Computed values

Crystal, Space group, lab value, Method, Remark, ΔE_f [eV per atom]
Al3 As1 Ga3 Sb5, P3m1, -, PET-MAD-S 1.6 (machine-learned potential), -, -0.27
Au1 Nb1 Rh1, I4mm, -, PET-OMat-S (machine-learned potential), -, -0.31
ZrHgTe2, R-3m, -, AM05, doubtful: it relaxed to a cell whose proportions differ from the given one's by over 8%, -0.60
H6 Lu1 Rh1, R-3m, -, PET-OMAD-S (machine-learned potential), -, -0.21
Cd2SSe, Pmc21, -, DFT-PBEsol, -, -0.60
Ca2 Pd1 Pt1, Fm-3m, -, OFR2, -, -0.74
AgCd2GaS4, Pmn21, -, r2SCAN+D4, -, -0.77
Cs2NaAlF6, Fm-3m, -, DFT (LDA), -, -3.40
Ca1 H2, Fm-3m, "Ca1 H2 (Pnma): formation enthalpy -186.2 kJ/mol, or -0.6433 eV/atom (298 K)", TPSS, -, -0.62
Al4 Ta1 Y1, F-43m, -, BEEF-vdW, -, -0.33
Ag1 Cs1 F4 Rb2, Imm2, -, DFT-r2SCAN, -, -2.41
As1 Na1 O1 Sr2, P4/mmm, -, DFT-PBEsol, -, -1.61
Ca1 S3, P-421m, -, PET-OMAD-S (machine-learned potential), -, -1.02
Cl1 H1 K2 O1, P21/m, -, PBEsol+D3(BJ), doubtful: it includes the strain energy of another functional's geometry, -1.71
Au1 Hf1 Pd4, F-43m, -, DFT-HSE06, -, -0.53
La2YScO6, P-6m2, -, r2SCAN+D3(BJ)-ATM, -, -3.47